Calculated properties

Crystal & System & Method & Mean Z* of Sr [e] & Mean Z* of Hf [e] & Mean Z* of W [e] & Mean Z* of O [e] \\
\hline
polar orthorhombic (Pca21) HfO2 with Sr on 6.25% of the cation sites and W on 6.25% of the cation sites & stress-free, one quasi-random Hf28Sr2W2O64 cell & r²SCAN+rVV10 & 2.64 & 5.24 & 6.61 & -2.58 \\